DFT results

Task: estimate the r²SCAN+rVV10 result for NiN (space group F-43m) (on the lattice of MnN).
Answer: computed band-gap energy 0.00 eV

Q: What does HSE give for PtSe (space group R3m) (+3% biaxial strain in the (0001) plane) (remark: without LO-TO splitting)?
A: The top zone-centre optical mode is 220 1/cm.

Q: What does r²SCAN give for Cu2LaMgP2 (space group P-3m1)?
A: The average DOS within approximately ±0.2 eV of the Fermi level is 0.266 states/eV per atom, the Voigt–Reuss–Hill shear modulus is 39.47 GPa, the aggregate Young's modulus Y (VRH) is 103.6 GPa, the elastic modulus C11 is 208.0 GPa, the elastic modulus C12 is 65.74 GPa and the elastic modulus C13 is 54.12 GPa.

Q: What does GGA-PBEsol give for Ba2GaSbO6 (space group Fm-3m)?
A: The ν_VRH is 0.255, the longitudinal sound speed in the polycrystalline material is 6.151 km s⁻¹, the polycrystalline transverse sound velocity is 3.525 km s⁻¹ and the Debye temperature derived from elastic moduli is 496.1 K.

Task: estimate the HISS result for AgCu3 (space group P-6m2).
Answer: elastic modulus C13 67.09 GPa, elastic modulus C33 184.9 GPa, elastic modulus C44 27.39 GPa, ν_VRH 0.351, longitudinal sound speed in the polycrystalline material 4.175 km s⁻¹ and polycrystalline transverse sound velocity 1.999 km s⁻¹

Q: What does HSE give for Ru2HfB2 (space group I4/mmm) (at 4 GPa) (remark: without LO-TO splitting)?
A: The top zone-centre optical mode is 490 1/cm.

Task: estimate the OFR2 result for VTa2N3 (space group P-62c).
Answer: average DOS within approximately ±0.4 eV of the Fermi level 0.271 states/eV per atom

Q: What does GGA-PBEsol give for InYNa2O4 (space group P2/m) (on the lattice of Na2YBiO4)?
A: The static relative permittivity is 18.9.

Task: estimate the LAK result for W2MoTa (space group Fm-3m) (on the lattice of TaNbW2) (remark: doubtful).
Answer: mean magnitude of the group velocity on the Fermi surface 7.575 10⁵ m/s

Task: estimate the GGA-PBEsol result for CaYS2 (space group P63/mmc).
Answer: bulk modulus B 78 GPa

Q: What does r²SCAN0 give for ordered Ga0.5Al0.5As0.75P0.25 (space group Fmm2)?
A: The computed min. direct gap is 2.961 eV.

Task: estimate the GGA-PBEsol result for CuAgCdSnS4 (space group I-4).
Answer: bulk modulus B 68 GPa